Calculated properties

AlBrI3 adsorbed on Al-terminated D023-ZrAl3(110)
functional: optB88-vdW//rev-vdW-DF2
remark: the same calculation in rev-vdW-DF2 missed its lab check; some starts fell apart, so it may be short-lived
formation energy (against Al(s), HBr(g), HI(g) and H2(g)): -6.39 eV

W((CH3)3CN)2(N(CH3)2)2/HCOOH thermal ALD process for W on W(110), doses: 10 Pa for 2 s then 100 Pa for 10 s, with 5 s purges
functional: a mean-field microkinetic model on rev-vdW-DF2 (worse than guessing on published processes)
remark: this model missed its lab check; the model has no sink for the precursor's carbon, so any that stays limits growth; saturation is unsure, as dense layers rebuild the surface; no growth of W, with solid W17O47 favoured; that may be false, as this functional puts deposition too far uphill
net W growth per cycle (300 °C): 0.00 atoms/nm²

oxidation of the In–P bond in the InP cluster model In(OH)2(H2O)-PH2 by H2O2 in aqueous solution, 2 further explicit waters, etchant at 1 mol/L, multistep oxidation
functional: ωB97M-V/SMD//B3LYP-D4
remark: this method missed its lab check; probably too high, as this functional overestimates saddles with a long O-O bond; includes the metal's uptake of water; the metal may hold too few waters
Gibbs energy of the first transition state relative to the separated reactants (P-O forms, O-O breaks and H transfer, 25 °C): 112.3 kJ/mol

monoclinic Ga2O3, (Hf(Ga) + V(O)) complex, on the Ga site with 6 O neighbours at a mean 2.00 Å and the O site with 3 Ga neighbours at a mean 1.87 Å, net spin 1 μB at charge +2 and 0 μB at charge +1, in a metastable form at charge +2
functional: DD-r²SCAN + one-dimensional multiphonon theory with HSE06 coupling
remark: one charge is never the lowest (negative U); the pair isn't bound at some charges; other routes probably dominate; such values missed their lab check badly, and real capture can be far faster
direct multiphonon capture cross-section at 300 K (electron capture at charge +2): 5.6e-18 cm²

fcc Ir Σ5(001) twist GB with Cu solute, substituting for Ir, 1.35 solute atoms per nm²
functional: LAK + Landauer transport
remark: the same calculation in r2SCAN missed its lab check on pure metals' clean boundaries; may not be converged
specific resistance added to the clean boundary's: 0.069 fΩ m²
specific resistance: 0.692 fΩ m²
mean electron reflection probability: 58.0 %
Landauer conductance per area: 0.8374 ×10¹⁵ S/m²

amorphous phase of Al2SiO5, reaction Si-O + HCl → Si-Cl + H-O of one molecule with one Si-O bond, at one 1.63 Å bond picked as typical, with the attacked Si bonded to 4 O, and the leaving O to 2 Si at an angle of 137° to the bond, with the molecule beside it, before it reacts
functional: r²SCAN+rVV10
remark: a learned potential made the glass; other bonds change too
distance from the attacked Si to the leaving O: 1.59 Å
distance from the attacked Si to the molecule's Cl: 3.13 Å
distance from the molecule's Cl to the transferred H: 1.29 Å
distance from the leaving O to the transferred H: 2.93 Å

Si, (Au(Si) + Se(Si)) complex, charge 0, spin 1/2, about Cs symmetry, nucleus: Si with 4 Si at 2.36 to 2.37 Å, 3.79 Å from the atom with the most spin, mean of 2 alike
functional: r²SCAN on HSE06 geometries
remark: sensitive to the k-mesh
net spin on the atom (in its Voronoi cell): 0.041 electrons

4H-SiC, (S(C) + N(i)) complex, on the hexagonal site of C, net spin 1 μB at charge 0 and 0 μB at charge -1, in a metastable form at charge 0
functional: DD-r²SCAN
remark: one charge is never the lowest (negative U); such values missed their lab check
emission width at 0 K (electron capture at charge 0): 0.52 eV
emission width at 0 K (hole capture at charge -1): 0.39 eV

oxidation of the Ge–Si bond in the SiGe cluster model Ge(SiH3)(OH)2-SiH3 by H2O2 in aqueous solution, no further explicit waters, etchant at 1 mol/L, multistep oxidation
functional: r²SCAN-D4/SMD//B3LYP-D4
remark: this method missed its lab check
Gibbs energy of the reactant complex relative to the separated reactants (25 °C): 16.6 kJ/mol
Gibbs energy of the first transition state relative to the separated reactants (Ge-O forms and H transfer, 25 °C): 101.2 kJ/mol
Gibbs energy of the first intermediate relative to the separated reactants (adduct, 25 °C): 79.2 kJ/mol
Gibbs energy of the second transition state relative to the separated reactants (Si-O forms and Ge-O breaks, 25 °C): 102.2 kJ/mol
Gibbs energy of the second intermediate relative to the separated reactants (with the bond whole, 25 °C): 85.8 kJ/mol
Gibbs energy of the third transition state relative to the separated reactants (Ge-Si breaks, 25 °C): 93.3 kJ/mol

β-phase Si3N4(0001) at coverages of 6.0 NH2 nm⁻² and 6.0 NH nm⁻², reaction N-SiHCl2* + NH2 → N-SiCl2* + NH3 (hydrogen abstraction by a radical; following N-H* + SiHCl3 → N-SiHCl2* + HCl; the grafted Si is bonded to one NH of the surface), 1.50 nm² cell
functional: HSE06-D3(BJ)//r²SCAN+rVV10
remark: not checked against measurements
reaction energy (from the separated reactants to the separated products): -0.91 eV
reaction energy (from the separated reactants to the adsorbed products, before desorption): -1.16 eV
desorption energy of the gaseous product: 0.25 eV

C interstitial in a TiN(001)/amorphous Al2O3/TiN(001) stack containing 5.2 additional O per nm², 1.9 Å from the electrode's outer plane at interface 1, 8.6×10¹³ per cm²
functional: HSE
remark: one site in one model
number of Bader electrons that the electrode gains from the defect: 0.73
Bader charge of the C atom: 1.05 e

vacant O site near the boundary between non-crystalline La2O3 and non-crystalline HfO2, 4.3 Å into the amorphous HfO2 from interface 1, at a site bonded to 3 Hf
functional: r²SCAN
remark: one site in one model; shallow levels aren't counted; a nearby site is lower; a lower state of another sort isn't counted; includes a wider rearrangement of the stack; a lower structure may be missing
stable charge with the Fermi level at the VBM of amorphous La2O3: 2 e
stable charge with the Fermi level at the CBM of amorphous La2O3: 0.00 e